Within DFT (r2SCAN), CaSnO3 (Imma) is found to have a mean electronic relative permittivity of 3.903 and a long-wavelength refractive index (mean over directions) of 1.976.
Within DFT-PBEsol, SnZrF6 (Fm-3m) is found to have a calculated band gap of 4.21 eV.
Rb2SiGeH6 (Pm) was studied in DFT (r2SCAN), where its volume equals 18.6 Å³/atom.
La2TaNb3Ru4 (C222) was studied in DFT (r2SCAN), where its volume equals 20.9 Å³/atom.
Within DFT (r2SCAN), LaHfCu2 (P4/mmm) (on the lattice of LaHfRh2) (remark: without LO-TO splitting) is found to have a top optical phonon of 158 cm-1.
Ba2BeN2 (I4/mmm) (+0.75% uniaxial strain along [100]) was studied in DD-RSH-CAM+SOC, where its calculated band gap equals 2.03 eV.
Li6YLuSb4 (C2/m) was studied in PET-OMAD-S (machine-learned potential), where its energy of formation equals -0.80 eV/atom.
Within M05-2X, BaCaIn2AsP (C2/m) is found to have a calculated band gap of 2.44 eV.
CaMn2Bi2 (I4/mmm) (at 0.5 GPa) was studied in DFT (r2SCAN), where its lattice constant a equals 4.286 Å, its lattice constant c equals 14.48 Å, its density equals 7.090 g/cm³, its mean distance to the nearest neighbour equals 2.959 Å and its mean distance from the Ca site to its 8 nearest neighbours equals 3.519 Å.
Zr4O (Pm-3m) was studied in DFT-PBEsol (remark: without LO-TO splitting), where its top optical phonon equals 469 cm-1.
perovskite KTaO3 (+1% uniaxial strain along [110]) was studied in DFT-PBEsol, where its energy relative to the unstrained cell equals 1.051 meV/atom and its uniaxial stress, positive in tension equals 2.830 GPa.
SiP (R-3m) (at 1.5 GPa) was studied in PBEsol+D3(BJ), where its lowest optical phonon at the zone centre (negative if imaginary) equals 101.2 cm⁻¹.
Within MACE-MPA-0 (machine-learned potential), Ga4GeSb2Te (I-42m) is found to have a volume of 28.6 Å³/atom.
Within DFT-PBEsol, YCuTl5 (P4/mmm) is found to have a bulk modulus of 56 GPa.
GaPOS3 (P1) (+1.2% uniaxial strain along [001]) was studied in vdW-DF, where its volume equals 22.4 Å³/atom.
Within LAK, HfZrSi4C6 (Cm) (remark: doubtful: it includes the strain energy of another functional's geometry) is found to have an energy of formation of -0.14 eV/atom.